DFT results

* NbO4Ti (100) surface [I-4m2, #119], 3.9 Å film: r²SCAN+rVV10 density of states within about 0.2 eV of the Fermi level 0.330 states/eV per atom
* CuO3Sr2 (001) surface [Immm, #71], 19.1 Å film: PBEsol (remark: doubtful) density of states within about 0.2 eV of the Fermi level 0.120 states/eV per atom
* MoAs, (001) film, about 10 Å thick, with Fe for the outermost Mo: PBE density of states within about 0.2 eV of the Fermi level 0.801 states/eV per atom, spin polarisation near the Fermi level 0.88 %, largest spin moment on one atom 2.244 μB
* anti-CdI2-type CTa2: LDA density of states within about 0.2 eV of the Fermi level 0.238 states/eV per atom, mean Fermi velocity 4.120 10⁵ m/s
* tetrataenite (FeNi), (110) face, 7.0 Å film: PBE density of states within about 0.2 eV of the Fermi level 1.012 states/eV per atom, spin polarisation near the Fermi level -70.45 %, largest spin moment on one atom 3.114 μB
* α-Pt2Si (100) surface, 9.8 Å film: PBE (remark: doubtful) density of states within about 0.2 eV of the Fermi level 0.422 states/eV per atom
* CoSi2, thin film exposing the (110) face, about 9 Å thick: r2SCAN density of states within about 0.2 eV of the Fermi level 0.521 states/eV per atom
* AgZr2 (001) surface [I4/mmm, #139], 12.1 Å film: PBE density of states within about 0.2 eV of the Fermi level 1.426 states/eV per atom
* beta-Sn (110) surface [I41/amd, #141], 4.1 Å film: RPBE (remark: doubtful: the k-mesh, or the interpolation on it, may be too coarse) density of states within about 0.2 eV of the Fermi level 0.665 states/eV per atom
* Ta3CN2 [Cm], (010) surface, 7.4 Å film: PBEsol density of states within about 0.2 eV of the Fermi level 0.542 states/eV per atom
* NiSi2Ta (100) surface [Pmn21, #31], 4.1 Å film: rev-vdW-DF2 density of states within about 0.2 eV of the Fermi level 0.601 states/eV per atom
* AlNi [R-3m, #166]: RPBE density of states within about 0.2 eV of the Fermi level 0.395 states/eV per atom, mean Fermi velocity 6.357 10⁵ m/s
* Ni3Ga4 [C2/m], (001) surface, 13.7 Å film: PBEsol density of states within about 0.2 eV of the Fermi level 0.494 states/eV per atom
* ZrGa2-type Al2Ti (010) surface, 18.2 Å film: PBEsol density of states within about 0.2 eV of the Fermi level 0.465 states/eV per atom
* B27 SiTi: PBEsol density of states within about 0.2 eV of the Fermi level 0.300 states/eV per atom
* Cu2Y [Imma, #74]: r2SCAN density of states within about 0.2 eV of the Fermi level 0.620 states/eV per atom
* Hf2MnCo [P4/mmm], (110) surface, 4.4 Å film: PBE (remark: doubtful) density of states within about 0.2 eV of the Fermi level 1.730 states/eV per atom
* ordered W0.75Mo0.25Si2 (010) surface [Cmmm, #65], 7.8 Å film: PBEsol density of states within about 0.2 eV of the Fermi level 0.658 states/eV per atom
* CHfNZr (11-20) surface [R3m, #160], 6.5 Å film: PBEsol density of states within about 0.2 eV of the Fermi level 0.481 states/eV per atom
* FeCo2Si6 [P-3m1], (10-10) surface, 6.5 Å film: WC (remark: doubtful) density of states within about 0.2 eV of the Fermi level 0.526 states/eV per atom
* C2I2LaY [Cm, #8], two-dimensional (2D) nanosheet, 2 layers: optB88-vdW density of states within about 0.2 eV of the Fermi level 0.271 states/eV per atom
* ordered Zr0.5Ti0.5Si (100) surface [Pmn21, #31], 7.4 Å film: r²SCAN+SOC density of states within about 0.2 eV of the Fermi level 0.537 states/eV per atom
* Fe2Ni9Pt (0001) surface [P-3m1, #164], 6.2 Å film: r2SCAN density of states within about 0.2 eV of the Fermi level 0.717 states/eV per atom, largest spin moment on one atom 3.327 μB
* Hf2ZrWC4 [C2/m], (010) surface, 6.4 Å film: r2SCAN density of states within about 0.2 eV of the Fermi level 0.388 states/eV per atom